{"compound": "Bi-IV", "method": "r2SCAN+rVV10", "calculated density [g/cm3]": 10.9, "measured": "Bi (phase not stated): density 9.8 g/cm³ (solid phase)"}